Within r²SCAN+rVV10, one Kr atom in OSG network (SiCOH) of composition Si22C22O33H66 with as many CH3 groups as silicon atoms (at rest in the lowest-energy site of one cell, centered 2.84 Å from the nearest atom of the pristine glass, shortest contact Kr–H 2.95 Å) (remark: the glass is a bond-switching model) is found to have a net Bader charge of the krypton atom of 0.00 e, a largest atomic displacement u_max (glass atoms only) of 0.23 Å and an E_strain (glass) of 0.01 eV. Within r²SCAN+rVV10, one Kr atom in vitreous GeS2 (at rest in the lowest-energy site of one cell, centered 3.19 Å from the nearest atom of the pristine glass, shortest contact Kr–Ge 3.41 Å) (remark: a learned potential made the glass) is found to have a net Bader charge of the krypton atom of -0.01 e, a largest atomic displacement u_max (glass atoms only) of 0.25 Å and an E_strain (glass) of 0.05 eV. One Kr atom in a-Si:H with C_H = 10 at.% (simulation cell: H12Si108) (at rest in the lowest-energy site of one cell, centered 2.57 Å from the nearest atom of the pristine glass, shortest contact Kr–H 2.68 Å) was studied in r²SCAN+rVV10 (remark: a learned potential made the glass), where its net Bader charge of the krypton atom equals -0.02 e, its largest atomic displacement u_max (glass atoms only) equals 0.13 Å and its E_strain (glass) equals 0.03 eV.